crystal, symmetry, method, remark, highest Γ-point phonon frequency [cm⁻¹]
tetragonal Pd6NiBi, P4/mmm, r2SCAN, doubtful; without LO-TO splitting, 207